{"formula": "sodium bismuth disulfide", "sg": "Pm", "xc": "DFT (LDA)", "remark": "doubtful: it includes the strain energy of another functional's geometry", "heat of formation [eV atom⁻¹]": -0.78}
{"formula": "RbMg4Sb3", "sg": "P4/mmm", "case": "at p = 4 GPa", "xc": "LC-ωPBE+SOC", "calculated smallest direct gap [eV]": 4.906}
{"formula": "Nb4Mo", "sg": "I4/m", "case": "-0.5% (001) biaxial strain", "xc": "DFT-r2SCAN", "volume [A^3/atom]": 17.4}
{"formula": "D022 vanadium trialuminide", "case": "under biaxial strain of +1% in the (110) plane, other dimensions fixed", "xc": "MACE-MPA-0 (machine-learned potential)", "lowest zone-centre optic mode frequency (negative when imaginary) [1/cm]": 186.0}
{"formula": "CsPbBiI6", "sg": "P312", "xc": "DFT-r2SCAN", "conduction-band effective mass [m_e]": 0.70}
{"formula": "Nb3Co2Al3", "sg": "P-62m", "xc": "DFT-PBEsol", "transverse elastic wave velocity in the polycrystal [km/s]": 3.422, "Debye temperature derived from elastic moduli [K]": 461.2}
{"formula": "BaSr8As6", "sg": "R-3", "xc": "DFT-PBEsol", "hole conductivity effective mass (directional harmonic mean) [m_e]": 0.261, "modulus of rigidity (Hill average) [GPa]": 16.99, "modulus of elasticity (Hill average) [GPa]": 43.77, "single-crystal elastic constant C11 [GPa]": 67.72, "single-crystal elastic constant C12 [GPa]": 30.02}
{"formula": "ZrTiCSe", "sg": "P-6m2", "xc": "LAK", "heat of formation [eV atom⁻¹]": -1.17}
{"formula": "V3WSi2C2", "sg": "P3m1", "xc": "PET-OMat-S (machine-learned potential)", "remark": "without LO-TO splitting", "highest phonon wavenumber at q = 0 (without LO–TO splitting) [1/cm]": 646}
{"formula": "MoW2N3", "sg": "R32", "xc": "PET-MAD-S 1.6 (machine-learned potential)", "modulus of rigidity (Hill average) [GPa]": 129.8, "modulus of elasticity (Hill average) [GPa]": 343.7, "single-crystal elastic constant C11 [GPa]": 511.7, "single-crystal elastic constant C12 [GPa]": 203.0, "single-crystal elastic constant C13 [GPa]": 225.6, "single-crystal elastic constant C33 [GPa]": 611.1}
{"formula": "tellurium disulfide", "sg": "C2", "case": "sheared by +4.5% between the [001] and [010] axes", "xc": "rVV10", "remark": "doubtful: it relaxed to a cell whose proportions differ from the given one's by over 8%", "lowest zone-centre optic mode frequency (negative when imaginary) [1/cm]": 131.4}
{"formula": "Cd3ZnSe3Te", "sg": "Cm", "case": "+1.5% uniaxial strain parallel to [100]", "xc": "Stillinger-Weber (force field)", "remark": "without LO-TO splitting", "highest phonon wavenumber at q = 0 (without LO–TO splitting) [1/cm]": 297}